Computed values

GGA-PBEsol run on Cd3Hg5S7Se [P3m1] finished: formation energy per atom = -0.3 eV/atom
optB88-vdW run on HfCu2P2 [No. 164], (0001)-plane biaxial strain: -1% finished: calculated energy band gap = 0.0 eV
GGA-PBEsol run on HfMnSb2 [No. 164] finished: formation energy per atom = -0.2 eV/atom
HISS+SOC run on RhPt2Cu4Ni [I4/mmm], -0.5% biaxial strain in the (001) plane finished: density of states N(E) averaged over approximately E_F ± 0.2 eV = 0.569 states/eV per atom, strain energy per atom = 0.248 meV per atom, avg. in-plane stress (+ = tension) = -0.600 GPa
HSE run on ullmannite-type BiIrSe, +0.8% axial strain in the [111] direction finished: calculated minimum direct band gap = 1.628 eV, strain energy per atom = 0.715 meV per atom, stress along the uniaxial loading direction (positive for tension) = 1.452 GPa
HSE06+D3 run on Sb2AsS2 [No. 12], +4.5% equibiaxial strain in (100), other strain components zero finished: calculated energy band gap = 0.9 eV
GGA-PBEsol run on Si3Ge5O16 [No. 1], at a pressure of 6 GPa (remark: doubtful) finished: m_h* (harmonic average over directions) = 3.678 m_e
GLLB-SC run on α-rhombohedral B, +2.4% equibiaxial strain in (11-20), other strain components zero finished: calculated minimum direct band gap = 2.474 eV [expt.: B (amorphous): smallest direct gap 2.08 eV (298 K, onset of direct absorption, tentative assignment, 0.37 um film, optical absorption)]